First-principles data

At the r²SCAN level, a (010)-oriented film of NbMo4 (about 9 Å thick ({110} on the underlying cubic axes), with W for the outermost Mo) shows a WF of 4.83 eV.